Simulation summary

DFT (PBEsol) run on Ru₂IrNiAl₄ (space group R3̄m) finished: density of electronic states g(E) within roughly 0.4 eV on either side of the Fermi level = 0.205 states/eV per atom
DFT (PBEsol) run on Hf4V4SiGe3 (space group Amm2) (remark: doubtful: it relaxed to a cell whose proportions differ from the given one's by over 8%) finished: volume = 15.9 Å^3/atom
DFT (PBEsol) run on Ta4CuGa (space group P4/mcc), neutral Cu-on-Ga antisite, 24-atom cell finished: density of electronic states g(E) within roughly 0.4 eV on either side of the Fermi level = 0.754 states/eV per atom
HLE17 run on RuPd₇ (space group Fm3̄m) finished: density of electronic states g(E) within roughly 0.4 eV on either side of the Fermi level = 1.666 states/eV per atom
DFT (r2SCAN) run on chalcopyrite zinc tin arsenide, Zn-site Au (Au_Zn), site fraction 1/8 finished: energy of substitution = 1.26 eV
vdW-DF-C09 run on Ti₃MoRh(001) surface (space group Cmcm), 8.8 Å thick finished: WF = 4.09 eV
DFT (r2SCAN) run on Ga4NP2As (space group Pmm2) finished: length of lattice vector a = 3.740 Å, b = 3.742 Å, lattice parameter c = 10.43 Å
DFT (r2SCAN) run on Ir₂NiO₆(001) surface (space group P4₂/mnm), 4.6 Å thick (remark: doubtful: it includes the strain energy of another functional's geometry) finished: surface energy γ = 2.92 J/m2
PET-OMat-S (machine-learned potential) run on AgSbSe3 (space group C2/m) finished: bulk elastic modulus = 30 GPa
WC run on VGa₃(100) surface (space group I4/mmm), 5.5 Å thick (remark: doubtful: it includes the strain energy of another functional's geometry) finished: surface energy γ = 1.64 J/m2
DFT (PBEsol) run on CaSc₄Ga₅(101) surface (space group P4/mmm), 9.9 Å thick finished: density of electronic states g(E) within roughly 0.2 eV on either side of the Fermi level = 0.686 states/eV per atom
HSE12s run on ferrous fluoride, (001) film, approx. thickness 10 Å, Cl instead of the outermost F (remark: doubtful: the result may owe much to the strain of another method's geometry) finished: ionization potential = 7.35 eV